Calculations on Mo₂ZrO₈ in C2, #5 with r2SCAN+rVV10 yield a formation energy of -2.48 eV per atom.